First-principles data

[rev-vdW-DF2] Co(acac)2 adsorbed on Co/Si-terminated CoSi2(110), acac: acetylacetonate: nearest-neighbour Co_ads–Si_surf distance = 2.31 Å, shortest cobalt-cobalt bond from adsorbate to surface = 2.73 Å, nearest-neighbour C_ads–Co_surf distance = 2.15 Å, nearest-neighbour O_ads–Si_surf distance = 1.79 Å, nearest-neighbour C_ads–Si_surf distance = 1.94 Å, largest C-C bond length inside the adsorbate = 1.52 Å